1. HfTiVN3 [#107], -1.2% biaxial strain in the (001) plane: rev-vdW-DF2 DOS near EF (about ±0.2 eV) 0.471 states/eV per atom
2. ordered Cd0.5Zn0.5O [#160]: AM05 (remark: doubtful: so small a gap may close between the k-points) calculated bandgap energy 0.1 eV
3. Ba2PbSnO6 [#123], -3% biaxial strain in the (001) plane: PBE calculated bandgap energy 0.0 eV
4. GaInPSb [Pmm2]: PBEsol calculated bandgap energy 0.0 eV